Simulation summary

compound	space group	system	theory	magnetic moment [μB per atom]
Gd2MoO2	I4/mmm	+1% uniaxial strain along [001]	HSE06	3.6